Simulation summary

TiVN (space group P4/nmm, No. 129) by DFT-r2SCAN => centre of the filled V d states -1.60 eV